Simulation summary

Within r2SCAN ΔSCF on r2SCAN+rVV10 geometries, a surface O atom (bonded to H and Si, and to Al of the adsorbate; 0.1 Å below the adsorbate-free surface's top heavy atom) beside the adsorbed product of the step O-AlMe(OiPr)* + H → O-AlMe(OCMe2)* + H2 (earlier: AlMe2(OiPr) monomer binds at O-H and loses Me as CH4) on (101) surface of α-cristobalite SiO$_{2}$ with a single-silanol density of 4.9 nm⁻² (coverage 0.61 × 10¹⁴ cm⁻²) (remark: its lab check passed, but had no case like this; the product may have lower forms) is found to have a core-level O 1s binding energy (from the vacuum level of the adsorbate-free surface, calibrated to one measured line) of 540.01 eV, a core-level O 1s binding-energy shift (relative to the substrate's own line) of 2.04 eV, an initial-state part of the O 1s shift (relative to the substrate's own line) of 1.73 eV and a final-state (screening) part of the O 1s shift (relative to the substrate's own line) of 0.31 eV.